DFT results

CuLaP2Se6 monolayer, CuInP2S6 structure type, lowest-energy configuration from a 1 × 2 cell search at the polar-phase lattice constants, P1
functional: r2SCAN+rVV10
remark: not checked against measurements; only roughly relaxed, and may have returned to the polar or another known form
E_rel (reference: polar phase): -185.00 meV per 10-atom cell
magnitude of the vacuum-level difference across it: 0.35 V
thickness between the outermost atomic planes: 4.53 Å

cubic diamond (C), point defect Ba_{C}, defects of charge -2 at 1×10²⁰ cm⁻³, 300 K, single-mode relaxation time approximation, no scattering by free electrons or holes
functional: PBEsol (partly with r2SCAN force constants) + T-matrix and Boltzmann transport
remark: the same calculation in r2SCAN missed its lab check on dopants that give free carriers; from a small supercell, whose images affect the defect strongly
frequency at which the cumulative κL reaches 50% of its total: 11 THz
MFP below which phonons contribute 50% of the lattice thermal conductivity: 140 nm